Simulation summary

1. RuAl (Pm-3m), randomly placed interstitial B atoms, 2.8 per 100 lattice sites: DFT (PBEsol) typical d$_{NN}$(B–B) 4.88 Å, typical separation of B from its nearest Al neighbour 1.98 Å, typical separation of B from its nearest Ru neighbour 2.04 Å, typical d$_{NN}$(Al–Al) 2.94 Å, typical separation of Al from its nearest Ru neighbour 2.56 Å, typical d$_{NN}$(Ru–Ru) 2.93 Å